Computed values

* GaAl(BO3)2 in R-3, No. 148, (10-14) face: r²SCAN ionization energy 7.8 eV
* K2NiF4-type Sr2HfO4, (001) face: r²SCAN ionization energy 4.5 eV
* SbSeBr in P321, (0001) surface: r2SCAN+D4 ionization energy 6.2 eV
* InGa2AlO6 in P21/m, No. 11, (100) face: r²SCAN ionization energy 6.8 eV
* Li2MoTe2 in R-3c, No. 167, (10-14) face: r2SCAN+rVV10 ionization energy 4.1 eV
* Rb8Ce2GdTaS12 in C2, No. 5, (10-2) face: r2SCAN+rVV10 ionization energy 4.5 eV
* strontium lutetium oxide (SrLu2O4) in Cmcm, No. 63, (130) face: r²SCAN ionization energy 4.2 eV
* nickel metavanadate (NiV2O6) in P-1, No. 2, (010) face: r2SCAN+U ionization energy 7.8 eV
* lead(II) iodide (PbI2) in P63/mmc, No. 194, (0001) face: r2SCAN+rVV10 ionization energy 6.6 eV
* Sr3SnS4 in Pmmm, (102) surface: r2SCAN+rVV10 ionization energy 3.7 eV
* LaWN3 in C2/c, (110) surface: r²SCAN ionization energy 4.9 eV
* lanthanum niobate (LaNbO4) in Cmc21, No. 36, (010) face: r²SCAN ionization energy 6.5 eV
* NiB36N36 in C2/m, No. 12, (001) face, ISPIN = 1: r2SCAN+rVV10 ionization energy 4.3 eV
* GaAlS3 in Cc, No. 9, (010) face: r2SCAN+rVV10 ionization energy 6.3 eV
* SrZnPF in P4/nmm, No. 129, (102) face: r²SCAN ionization energy 3.6 eV
* CaBi2O4 in P42/mbc, No. 135, (110) face: r²SCAN ionization energy 6.0 eV
* HoCuZn2O4 in P-3m1, No. 164, (10-10) face: r²SCAN (remark: 4f levels left out) ionization energy 4.6 eV
* Cs2GaAlSe3S in C2/c, No. 15, (001) face: r²SCAN ionization energy 4.6 eV
* Sr4Ag2O5 in C2/m, No. 12, (310) face: r²SCAN ionization energy 3.8 eV
* bismuth(III) oxide (Bi2O3) in C2, No. 5, (10-1) face: r²SCAN ionization energy 5.2 eV
* ThTaN3 in R3c, No. 161, (11-20) face: r²SCAN ionization energy 5.2 eV
* PaOF3 in R-3c, No. 167, (11-20) face: r2SCAN+rVV10 ionization energy 9.3 eV
* MnGaO3 in C2/m, (100) surface: r²SCAN ionization energy 5.7 eV
* calcium pyroarsenate (Ca2As2O7) in P-1, No. 2, (100) face: r²SCAN ionization energy 7.1 eV